First-principles data

At the rVV10 level, C3H5ClN2Se (P21/c, no. 14) (remark: doubtful) shows an orientationally averaged effective hole mass (harmonic average) of 3.492 m0.
At the DFT-HSE06 level, Rb2PbS2 (Ibam) shows a computed band-gap energy of 2.15 eV.